Simulation summary

Task: estimate the r2SCAN result for a lead atom occupying a niobium lattice site (Pb_Nb) in Nb2BaO6 (#55) (1 of 8 replaced).
Answer: unit cell dimension a 6.155 Å, unit cell dimension b 10.53 Å, c-axis lattice parameter 3.935 Å, mean distance between the dopant and its 6 nearest neighbours 2.153 Å and relative change in mean atomic volume 1.966 %

Task: estimate the r2SCAN result for the (100) surface of Al3PAs2 (#119) (6.0 Å thick film).
Answer: ionization potential (IP) 5.66 eV

Q: What does r2SCAN give for the (11-20) surface of Na2RbCs3As2 (#156) (10.8 Å thick film)?
A: The surface formation energy is 0.27 J/m^2.

Q: What does HISS give for Zn3Cu2Au4 (#12)?
A: The theoretical electronic band gap is 0.00 eV.